First-principles data

According to r2SCAN, Be2GeO4 [Pnma] (temperature: 300) has a lattice thermal conductivity in its best direction at 300 K by the Boltzmann equation in r2SCAN of 55.55 W/(m K), a mean lattice thermal conductivity with one isotope of each element at 300 K by the Boltzmann equation in r2SCAN of 47.44 W/(m K), a share of the heat-carrying phonons' scattering that is by four-phonon collisions at 300 K by the Boltzmann equation in r2SCAN of 1.9 %, a free path beyond which half of the heat is carried at 300 K by the Boltzmann equation in r2SCAN of 150.0 nm, a lattice thermal conductivity along a at 300 K by the Boltzmann equation in r2SCAN of 55.55 W/(m K) and a lattice thermal conductivity along b at 300 K by the Boltzmann equation in r2SCAN of 40.30 W/(m K).

According to r2SCAN+U, RbTlCr2V6O16 [P1] has a volume of 11.3 Å³/atom.

At the r2SCANh level, monoclinic Sr$_{3}$W$_{2}$O$_{9}$ [C2/c] shows a magnetic moment of 0.00 μB/atom.

At the r2SCAN level, tetragonal CsBa$_{5}$Ru$_{2}$H$_{12}$OF [P4/m] shows a density of 5.34 g/cm³ and a cohesive energy of 3.51 eV/atom.